Computed values

| Crystal | Space group | Case | Method | Result |
|---|---|---|---|---|
| K3Na3NiF8 (potassium sodium nickel fluoride) | #166 | - | r2SCAN+U shifted to the HSE06 gap | refractive index at long wavelengths 1.39; electronic permittivity 1.92; refractive index at 589 nm 1.39; birefringence at long wavelengths 0.005; birefringence at 589 nm 0.005; Abbe number 84 |
| ZnMnSnO4 | P4122 | - | HSE06 hybrid DFT | theoretical band gap 1.9 eV |
| AuCrSnSe3 (gold chromium tin selenide) | #63 | - | r2SCAN + SOC | magnetic anisotropy constant 0.11 MJ/m³; magnetic anisotropy energy 0.098 meV per magnetic atom; magnetic anisotropy field 1.1 T; magnetic hardness parameter 1.49; bound on the energy product 13 kJ/m³; spin magnetisation 0.25 T |
| CsCl-type TmAu | - | 197Au Mössbauer spectrum | r2SCAN meta-GGA | quadrupole splitting (Au) 0.00 mm/s |
| Sr2La4P3O2 | #139 | - | r2SCAN+rVV10 | mean Bader charge (Sr) 1.46 e; mean Bader charge (La) 1.48 e; mean Bader charge (P) -1.99 e; mean Bader charge (O) -1.44 e |
| Gd-Ir-In compound GdIrIn | #189 | - | r2SCAN meta-GGA | volume 22 Å³/atom |
| Nb4GaB2P | P-6m2 | - | r2SCAN meta-GGA | reflectance (450 nm) 49 %; reflectance (550 nm) 48 %; reflectance (633 nm) 49 %; reflectance (650 nm) 50 % |
| Ag4InGa2 | Cmmm | - | r2SCAN meta-GGA | interband ε2 (3 eV) 8.6; interband ε2 (5 eV) 3.5 |
| Y-Mg-Ag compound YMg6Ag2 | #123 | - | r2SCAN meta-GGA | absorption of a small sphere in water (400 to 700 nm) 10 μm²/μm³; absorption of a small sphere in water (700 to 1350 nm) 3.1 μm²/μm³ |
| Rb4BiNp3Te8 (rubidium bismuth neptunium telluride) | #166 | - | r2SCAN+rVV10 | magnetisation 0.075 T |
| Pd5AlI2 (palladium aluminum iodide) | #139 | - | r2SCAN+rVV10 | field gradient Vzz (Al) -0.54 ×10²¹ V/m²; field gradient's asymmetry (Al) 0.00; quadrupole coupling size (Al) 1.91 MHz; highest NQR line (Al) 0.572 MHz; field gradient Vzz (I) 21.9 ×10²¹ V/m²; field gradient's asymmetry (I) 0.00 |
| Sr2PdPtN | P4/mmm | - | r2SCAN meta-GGA | quadrupole coupling size (N) 0.245 MHz; highest NQR line (N) 0.184 MHz |
| Cs3Ho3US8 | R-3m | - | r2SCAN+rVV10 | hole mass (in the ab plane) 10 m_e |
| InGeTe3 | #162 | - | r2SCAN shifted to the HSE06 gap + SOC | theoretical onset above band gap 0.58 eV; onset of direct absorption at 10 per μm 1.76 eV; direct absorption at 589 nm 26 per μm; efficiency of an ideal solar cell 0.5 μm thick by direct absorption 16.4 % |
| La4AuAsS2 | #10 | - | r2SCAN+rVV10 | bulk modulus 75 GPa |
| MgZnSi2O6 | #61 | - | r2SCAN meta-GGA | electron density of states mass 0.47 m_e; effective density of conduction states at 300 K 8.1e+18 per cm³; distance to the next conduction band 0.35 eV; hole mass 8.2 m_e; hole density of states mass 6.9 m_e; effective density of valence states at 300 K 4.5e+20 per cm³ |
| Ti2Ni9As (titanium nickel arsenide) | #123 | - | r2SCAN meta-GGA | states at the Fermi level 0.35 per eV per atom |
| ZnGaF5 (zinc gallium fluoride) | #71 | - | r2SCAN shifted to the HSE06 gap | refractive index at long wavelengths 1.45; electronic permittivity 2.10; refractive index at 589 nm 1.46; birefringence at long wavelengths 0.014; birefringence at 589 nm 0.015; Abbe number 91 |
| Li-Cd-Ga compound Li8CdGa2 | #166 | - | r2SCAN meta-GGA | width of hyperbolic range 0.00 eV; mean interband ε2 from 800 to 2500 nm 29 |
| NaH2ICl8 | #12 | - | r2SCAN+rVV10 shifted to the HSE06 gap | onset of direct absorption at 1 per μm 3.25 eV; theoretical onset above band gap 0.13 eV; onset of direct absorption at 10 per μm 3.29 eV; direct absorption at 589 nm 0.00 per μm; efficiency of an ideal solar cell 0.5 μm thick by direct absorption 2.4 % |
| Ba2BeZrS5 | Cmc21 | - | r2SCAN+rVV10 | hole mass (along a) 1.9 m_e; hole mass (along b) 1.9 m_e; hole mass (along c) 2.2 m_e |
| Cs3AuBr (cesium gold bromide) | #40 | - | r2SCAN+rVV10 | electrons per atom (filled shells, Cs 5p) 6.0; band centre from the Fermi level (filled shells, Cs 5p) -10.85 eV; electrons per atom (filled shells, Au 5d) 10; band centre from the Fermi level (filled shells, Au 5d) -4.34 eV; electrons per atom (filled shells, Br 4p) 5.8; band centre from the Fermi level (filled shells, Br 4p) -4.79 eV |
| Hg2BrF | #8 | - | r2SCAN + SOC | valence spin splitting 15 meV; valence spin splitting coefficient α 0.16 eV Å; conduction spin splitting 20 meV; conduction spin splitting coefficient α 0.28 eV Å |
| Zr4NbN4 (zirconium niobium nitride) | #87 | - | r2SCAN meta-GGA | field gradient Vzz (Zr) 1.92 ×10²¹ V/m²; field gradient's asymmetry (Zr) 0.96; quadrupole coupling size (Zr) 8.17 MHz; highest NQR line (Zr) 2.18 MHz; field gradient Vzz (Nb) -0.65 ×10²¹ V/m²; field gradient's asymmetry (Nb) 0.00 |
| PrMgSi2 (praseodymium magnesium silicide) | #141 | - | r2SCAN meta-GGA | volume 21 Å³/atom |
| Mo-Pd-Pt compound MoPd8Pt2 | #2 | - | r2SCAN meta-GGA | mean Bader basin volume (Mo) 13.0 Å³; mean Bader basin volume (Pd) 14.7 Å³; mean Bader basin volume (Pt) 16.9 Å³ |
| Mg-Pt-Zn compound MgPt2Zn6 | #12 | - | r2SCAN meta-GGA | mean Bader charge (Mg) 1.61 e; mean Bader charge (Pt) -1.39 e; mean Bader charge (Zn) 0.19 e |
| monoclinic rubidium dihydrogen phosphate | #11 | - | HSE06 hybrid DFT | theoretical band gap 7.1 eV |
| Y5Se4S | I4/mmm | - | r2SCAN meta-GGA | formation energy -2.1 eV/atom |
| In4SnS8 | R3m | - | r2SCAN meta-GGA | mean Bader charge (In) 1.43 e; mean Bader charge (Sn) 1.69 e; mean Bader charge (S) -0.93 e |
| CaGa4S7 | Pmn21 | - | r2SCAN meta-GGA | mean Bader basin volume (Ca) 16.3 Å³; mean Bader basin volume (Ga) 12.4 Å³; mean Bader basin volume (S) 30.7 Å³ |
| Sc2InS | R3m | - | r2SCAN meta-GGA | mean Bader basin volume (Sc) 12.6 Å³; mean Bader basin volume (In) 34.7 Å³; mean Bader basin volume (S) 24.0 Å³ |